Compound; Space group; System; Functional; Volume per atom [Å³/atom]
rhombohedral Sc2Ni2SnTe; R3m, #160; at 9 GPa; PET-OMat-S (machine-learned potential); 17.7